crystal & case & functional & remark & result \\
\hline
excess Zn atom in non-crystalline Ru80P20 & initial guess: largest voids, structure relaxed, mean across sites & RPBE on r²SCAN geometries & the same calculation in r2SCAN missed its lab check; a learned potential made the glass; some hops end in hardly any well; single hops understate the barrier to diffusion & lowest barrier for a single hop 1.17 eV \\
3C-SiC & bromine-on-carbon substitution (Br_C), charge state +1, free-carrier scattering neglected & HSE06 (partly with r²SCAN force constants) + T-matrix and Boltzmann transport & the same calculation in r2SCAN missed its lab check on dopants that give free carriers; the defect's scattering is probably a little low; may not be converged in the phonon mesh; from a small supercell, whose images affect the defect strongly & phononic thermal conductivity at 300 K with 1 × 10¹⁷ defects per cubic centimeter 536 W/(m K); phononic thermal conductivity at 300 K with 1 × 10¹⁸ defects per cubic centimeter 503 W/(m K); phonon thermal conductivity at 300 K and a defect density of 1 × 10¹⁹ cm⁻³ 389 W/(m K); κL at 300 K with 1 × 10²⁰ defects/cm³ 204 W/(m K) \\